Calculated properties

At the SOGGA level, tetragonal AgCuAl2Te4 (space group I-42m) (remark: doubtful) shows a mean electronic relative permittivity of 10.15 and a long-wavelength refractive index (mean over directions) of 3.186.
At the DFT (PBEsol) level, monoclinic Sr2Ca2MgCdP4 (space group Cm) (remark: doubtful) shows a mean electronic relative permittivity of 9.036 and a long-wavelength refractive index (mean over directions) of 3.006.
At the DFT (PBEsol) level, tetragonal CaZnCl4 (space group I41/a) shows a mean electronic relative permittivity of 3.473, a long-wavelength refractive index (mean over directions) of 1.864 and a birefringence (extraordinary less ordinary index) of -0.036.
According to DFT (PBEsol), trigonal CaMgTeSO8 (space group P3m1) has a mean electronic relative permittivity of 2.961, a long-wavelength refractive index (mean over directions) of 1.721 and a birefringence (extraordinary less ordinary index) of -0.136.
According to DFT (PBEsol), Pb2TiSnO6 (space group P4/mmm) has a mean electronic relative permittivity of 7.209, a long-wavelength refractive index (mean over directions) of 2.685 and a birefringence (extraordinary less ordinary index) of 0.030.
According to DFT (PBEsol), CdTaNbO6 (space group Cm) has a mean electronic relative permittivity of 4.699 and a long-wavelength refractive index (mean over directions) of 2.168.
According to DFT (PBEsol), tetragonal SrSiAs2 (space group I-42d) (remark: doubtful) has a mean electronic relative permittivity of 11.70 and a long-wavelength refractive index (mean over directions) of 3.421.
At the DFT (PBEsol) level, BaSrSO (space group I-4m2) shows a mean electronic relative permittivity of 4.662 and a long-wavelength refractive index (mean over directions) of 2.159.
According to DFT (PBEsol), tetragonal Cs2NaLaBr5Cl (space group I4mm) has a mean electronic relative permittivity of 3.054, a long-wavelength refractive index (mean over directions) of 1.748 and a birefringence (extraordinary less ordinary index) of -0.013.
According to HLE16, tetragonal ordered InP0.8As0.2 (space group I-4) (remark: doubtful) has a mean electronic relative permittivity of 9.146 and a long-wavelength refractive index (mean over directions) of 3.024.
At the r2SCAN+D3(BJ) level, triclinic Zn3AsPO8 (space group P1) shows a mean electronic relative permittivity of 3.248 and a long-wavelength refractive index (mean over directions) of 1.802.
At the AK13 level, Ag2Zn4AlGaO8 (space group Amm2) shows a mean electronic relative permittivity of 3.834 and a long-wavelength refractive index (mean over directions) of 1.958.
At the DFT (PBEsol) level, tetragonal BeZnGe2As4 (space group I-4) (remark: doubtful) shows a mean electronic relative permittivity of 14.80 and a long-wavelength refractive index (mean over directions) of 3.848.
According to DFT (PBEsol), BaAlGaSe4 (space group Ama2) has a mean electronic relative permittivity of 5.891 and a long-wavelength refractive index (mean over directions) of 2.427.
According to DFT (PBEsol), tetragonal YGe2TaO8 (space group I-4m2) has a mean electronic relative permittivity of 4.517, an onset of strong absorption (10 per μm) of 4.103 eV, a reflectance at 589 nm of 14.50 %, a refractive index at 589 nm of 2.230, an extinction coefficient at 589 nm of 0.000 and a refractive index at 193 nm of 2.343.
According to SG4, orthorhombic Ga3Al3P2As4 (space group Pmm2) (remark: doubtful) has a mean electronic relative permittivity of 10.81 and a long-wavelength refractive index (mean over directions) of 3.288.